Calculated properties

- SiHI₃/MoSi₂(101̄1) (hexagonal phase, Si termination): detailed balance with unit sticking on optB88-vdW//rev-vdW-DF2 (remark: the same calculation in rev-vdW-DF2 missed its lab check on binding energies) log10 of the desorption rate constant in s⁻¹ (200 °C) 9.2, log10 of the desorption rate constant in s⁻¹ (300 °C) 10.5, log10 of the desorption rate constant in s⁻¹ (400 °C) 11.4
- Al(CH₃)Cl₂(ads) on Rh(111): detailed balance with unit sticking on RPBE//rev-vdW-DF2 (remark: the same calculation in rev-vdW-DF2 missed its lab check on binding energies) log10 of the desorption rate constant in s⁻¹ (200 °C) 8.8, log10 of the desorption rate constant in s⁻¹ (300 °C) 10.2, log10 of the desorption rate constant in s⁻¹ (400 °C) 11.1
- Ir(cod)Cp adsorbed on Ir(111), cod: 1,5-cyclooctadiene: detailed balance with unit sticking on rev-vdW-DF2 (remark: this method missed its lab check on binding energies) log10 of the desorption rate constant in s⁻¹ (200 °C) 4.9, log10 of the desorption rate constant in s⁻¹ (300 °C) 7.2, log10 of the desorption rate constant in s⁻¹ (400 °C) 8.8
- NHNH adsorbed on Mo(321): detailed balance with unit sticking on RPBE//rev-vdW-DF2 (remark: the same calculation in rev-vdW-DF2 missed its lab check on binding energies) log10 of the desorption rate constant in s⁻¹ (200 °C) -10.6, log10 of the desorption rate constant in s⁻¹ (300 °C) -5.7, log10 of the desorption rate constant in s⁻¹ (400 °C) -2.4
- CH3Cl adsorbed on N/Ti-terminated TiN(100): detailed balance with unit sticking on rev-vdW-DF2 (remark: this method missed its lab check on binding energies) log10 of the desorption rate constant in s⁻¹ (200 °C) 10.7, log10 of the desorption rate constant in s⁻¹ (300 °C) 11.4, log10 of the desorption rate constant in s⁻¹ (400 °C) 11.8
- EtCpH adsorbed on Si-terminated NiSi2(111), EtCpH: 1-ethylcyclopentadiene: detailed balance with unit sticking on optB88-vdW//rev-vdW-DF2 (remark: the same calculation in rev-vdW-DF2 missed its lab check on binding energies) log10 of the desorption rate constant in s⁻¹ (200 °C) 3.5, log10 of the desorption rate constant in s⁻¹ (300 °C) 6.1, log10 of the desorption rate constant in s⁻¹ (400 °C) 7.9
- SiHI₃ adsorbed on Ni-terminated δ-Ni₂Si(100) (axes b < a < c): detailed balance with unit sticking on RPBE//rev-vdW-DF2 (remark: the same calculation in rev-vdW-DF2 missed its lab check on binding energies; some starts fell apart, so it may be short-lived) log10 of the desorption rate constant in s⁻¹ (200 °C) 5.9, log10 of the desorption rate constant in s⁻¹ (300 °C) 7.8, log10 of the desorption rate constant in s⁻¹ (400 °C) 9.1
- SiHF₃/NiSi(010) (Ni/Si-terminated, axis convention b < a < c): detailed balance with unit sticking on rev-vdW-DF2 (remark: this method missed its lab check on binding energies; some starts fell apart, so it may be short-lived) log10 of the desorption rate constant in s⁻¹ (200 °C) 12.0, log10 of the desorption rate constant in s⁻¹ (300 °C) 12.7, log10 of the desorption rate constant in s⁻¹ (400 °C) 13.1
- CH₃CH₂CH₂CH₃ adsorbed on the Al-terminated Al₃Ti(110) surface: detailed balance with unit sticking on rev-vdW-DF2 (remark: this method missed its lab check on binding energies) log10 of the desorption rate constant in s⁻¹ (200 °C) 12.2, log10 of the desorption rate constant in s⁻¹ (300 °C) 12.6, log10 of the desorption rate constant in s⁻¹ (400 °C) 13.0
- AlCl₂I adsorbate on the Al/Ir-terminated IrAl(110) facet: detailed balance with unit sticking on rev-vdW-DF2 (remark: this method missed its lab check on binding energies) log10 of the desorption rate constant in s⁻¹ (200 °C) -11.0, log10 of the desorption rate constant in s⁻¹ (300 °C) -6.2, log10 of the desorption rate constant in s⁻¹ (400 °C) -2.8
- CpH adsorbed on Si-terminated NbSi2(10-12): detailed balance with unit sticking on r2SCAN+rVV10//rev-vdW-DF2 (remark: the same calculation in rev-vdW-DF2 missed its lab check on binding energies) log10 of the desorption rate constant in s⁻¹ (200 °C) 1.9, log10 of the desorption rate constant in s⁻¹ (300 °C) 4.7, log10 of the desorption rate constant in s⁻¹ (400 °C) 6.7
- cyclo[CH2CH2CH2CH2CH2] adsorbed on Mo/N-terminated β-Mo2N(001): detailed balance with unit sticking on r2SCAN+rVV10//rev-vdW-DF2 (remark: the same calculation in rev-vdW-DF2 missed its lab check on binding energies) log10 of the desorption rate constant in s⁻¹ (200 °C) 8.2, log10 of the desorption rate constant in s⁻¹ (300 °C) 9.6, log10 of the desorption rate constant in s⁻¹ (400 °C) 10.5
- HF adsorbed on Al/Co-terminated CoAl(110): detailed balance with unit sticking on rev-vdW-DF2 (remark: this method missed its lab check on binding energies) log10 of the desorption rate constant in s⁻¹ (200 °C) 11.5, log10 of the desorption rate constant in s⁻¹ (300 °C) 11.8, log10 of the desorption rate constant in s⁻¹ (400 °C) 12.0
- Al(C₂H₅)F₂ adsorbate on the Al/Rh-terminated RhAl(110) facet: detailed balance with unit sticking on r2SCAN+rVV10//rev-vdW-DF2 (remark: the same calculation in rev-vdW-DF2 missed its lab check on binding energies) log10 of the desorption rate constant in s⁻¹ (200 °C) -4.7, log10 of the desorption rate constant in s⁻¹ (300 °C) -0.7, log10 of the desorption rate constant in s⁻¹ (400 °C) 2.0
- CHICO(ads) on Ru(0001): detailed balance with unit sticking on optB88-vdW//rev-vdW-DF2 (remark: the same calculation in rev-vdW-DF2 missed its lab check on binding energies; some starts fell apart, so it may be short-lived) log10 of the desorption rate constant in s⁻¹ (200 °C) -14.6, log10 of the desorption rate constant in s⁻¹ (300 °C) -8.8, log10 of the desorption rate constant in s⁻¹ (400 °C) -4.8
- AlHI₂(ads) on Cu(111): detailed balance with unit sticking on RPBE//rev-vdW-DF2 (remark: the same calculation in rev-vdW-DF2 missed its lab check on binding energies) log10 of the desorption rate constant in s⁻¹ (200 °C) 7.6, log10 of the desorption rate constant in s⁻¹ (300 °C) 9.1, log10 of the desorption rate constant in s⁻¹ (400 °C) 10.2
- MoCl₄ adsorbed on the Si-terminated Mo₃Si(110) surface: detailed balance with unit sticking on r2SCAN+rVV10//rev-vdW-DF2 (remark: the same calculation in rev-vdW-DF2 missed its lab check on binding energies) log10 of the desorption rate constant in s⁻¹ (200 °C) -12.2, log10 of the desorption rate constant in s⁻¹ (300 °C) -6.9, log10 of the desorption rate constant in s⁻¹ (400 °C) -3.2
- SiBr2 adsorbed on Si-terminated C49-TiSi2(021) (axes a < c < b): detailed balance with unit sticking on rev-vdW-DF2 (remark: this method missed its lab check on binding energies; some starts fell apart, so it may be short-lived) log10 of the desorption rate constant in s⁻¹ (200 °C) -5.1, log10 of the desorption rate constant in s⁻¹ (300 °C) -1.2, log10 of the desorption rate constant in s⁻¹ (400 °C) 1.4
- HI adsorbate on the Al/Ni-terminated NiAl(110) facet: detailed balance with unit sticking on r2SCAN+rVV10//rev-vdW-DF2 (remark: the same calculation in rev-vdW-DF2 missed its lab check on binding energies; some starts fell apart, so it may be short-lived) log10 of the desorption rate constant in s⁻¹ (200 °C) 10.1, log10 of the desorption rate constant in s⁻¹ (300 °C) 10.7, log10 of the desorption rate constant in s⁻¹ (400 °C) 11.1
- CO adsorbed on the Si-terminated CoSi₂(111) surface: detailed balance with unit sticking on optB88-vdW//rev-vdW-DF2 (remark: the same calculation in rev-vdW-DF2 missed its lab check on binding energies) log10 of the desorption rate constant in s⁻¹ (200 °C) 1.3, log10 of the desorption rate constant in s⁻¹ (300 °C) 3.9, log10 of the desorption rate constant in s⁻¹ (400 °C) 5.6
- Cu(hfac)(cod) adsorbed on Al-terminated θ-CuAl2(001), cod: 1,5-cyclooctadiene, hfac: hexafluoroacetylacetonate: detailed balance with unit sticking on rev-vdW-DF2 (remark: this method missed its lab check on binding energies; a bond is so stretched that an adsorbate may be little more than its pieces; some starts fell apart, so it may be short-lived) log10 of the desorption rate constant in s⁻¹ (200 °C) -13.7, log10 of the desorption rate constant in s⁻¹ (300 °C) -7.9, log10 of the desorption rate constant in s⁻¹ (400 °C) -3.9
- WO₂Cl(ads) on Si-terminated WSi₂(112), tetragonal phase: detailed balance with unit sticking on optB88-vdW//rev-vdW-DF2 (remark: the same calculation in rev-vdW-DF2 missed its lab check on binding energies) log10 of the desorption rate constant in s⁻¹ (200 °C) -30.5, log10 of the desorption rate constant in s⁻¹ (300 °C) -21.9, log10 of the desorption rate constant in s⁻¹ (400 °C) -15.9
- Al(CH3CH(CH2)CH3)2(acac) adsorbed on Al-terminated RuAl(100), acac: acetylacetonate: detailed balance with unit sticking on rev-vdW-DF2 (remark: this method missed its lab check on binding energies) log10 of the desorption rate constant in s⁻¹ (200 °C) -9.8, log10 of the desorption rate constant in s⁻¹ (300 °C) -4.4, log10 of the desorption rate constant in s⁻¹ (400 °C) -0.6
- CH₃C(NH)NH₂(ads) on Co(0001): detailed balance with unit sticking on r2SCAN+rVV10//rev-vdW-DF2 (remark: the same calculation in rev-vdW-DF2 missed its lab check on binding energies) log10 of the desorption rate constant in s⁻¹ (200 °C) 1.9, log10 of the desorption rate constant in s⁻¹ (300 °C) 4.8, log10 of the desorption rate constant in s⁻¹ (400 °C) 6.9
- CH3CCH adsorbed on Si-terminated Mo5Si3(110): detailed balance with unit sticking on r2SCAN+rVV10//rev-vdW-DF2 (remark: the same calculation in rev-vdW-DF2 missed its lab check on binding energies) log10 of the desorption rate constant in s⁻¹ (200 °C) -11.8, log10 of the desorption rate constant in s⁻¹ (300 °C) -6.6, log10 of the desorption rate constant in s⁻¹ (400 °C) -3.0
- N2H4 adsorbed on Ni(111): detailed balance with unit sticking on optB88-vdW//rev-vdW-DF2 (remark: the same calculation in rev-vdW-DF2 missed its lab check on binding energies) log10 of the desorption rate constant in s⁻¹ (200 °C) 4.3, log10 of the desorption rate constant in s⁻¹ (300 °C) 6.5, log10 of the desorption rate constant in s⁻¹ (400 °C) 8.0
- adsorbed SiI₃N(C(CH₃)(NCH(CH₃)₂))(CH(CH₃)₂) on CoSi(100) (Co/Si termination): detailed balance with unit sticking on rev-vdW-DF2 (remark: this method missed its lab check on binding energies; an adsorbate has partly split; a lower, chelated state may have been missed) log10 of the desorption rate constant in s⁻¹ (200 °C) -7.5, log10 of the desorption rate constant in s⁻¹ (300 °C) -2.9, log10 of the desorption rate constant in s⁻¹ (400 °C) 0.3
- RuO4 adsorbed on Ru/Si-terminated CsCl-type RuSi(110): detailed balance with unit sticking on r2SCAN+rVV10//rev-vdW-DF2 (remark: the same calculation in rev-vdW-DF2 missed its lab check on binding energies) log10 of the desorption rate constant in s⁻¹ (200 °C) -39.9, log10 of the desorption rate constant in s⁻¹ (300 °C) -29.9, log10 of the desorption rate constant in s⁻¹ (400 °C) -22.9
- SiO adsorbate on the Al/Sc-terminated Al₃Sc(111) facet: detailed balance with unit sticking on rev-vdW-DF2 (remark: this method missed its lab check on binding energies) log10 of the desorption rate constant in s⁻¹ (200 °C) -11.0, log10 of the desorption rate constant in s⁻¹ (300 °C) -6.3, log10 of the desorption rate constant in s⁻¹ (400 °C) -3.0
- CH₃I adsorbate on the Si/Ti-terminated Ti₅Si₃(0001) facet: detailed balance with unit sticking on rev-vdW-DF2 (remark: this method missed its lab check on binding energies; the program warned about an electronic state; some starts fell apart, so it may be short-lived) log10 of the desorption rate constant in s⁻¹ (200 °C) 2.3, log10 of the desorption rate constant in s⁻¹ (300 °C) 4.4, log10 of the desorption rate constant in s⁻¹ (400 °C) 5.9
- Si-terminated TiSi(210) slab with CH₃CH₂CH₂CH₃ adsorbed (bulk axes b < c < a): detailed balance with unit sticking on rev-vdW-DF2 (remark: this method missed its lab check on binding energies) log10 of the desorption rate constant in s⁻¹ (200 °C) 11.1, log10 of the desorption rate constant in s⁻¹ (300 °C) 11.9, log10 of the desorption rate constant in s⁻¹ (400 °C) 12.4
- SiI₂ adsorbate on IrSi(011) with Si termination, indexed with axes b < a < c: detailed balance with unit sticking on r2SCAN+rVV10//rev-vdW-DF2 (remark: the same calculation in rev-vdW-DF2 missed its lab check on binding energies) log10 of the desorption rate constant in s⁻¹ (200 °C) -22.4, log10 of the desorption rate constant in s⁻¹ (300 °C) -15.4, log10 of the desorption rate constant in s⁻¹ (400 °C) -10.6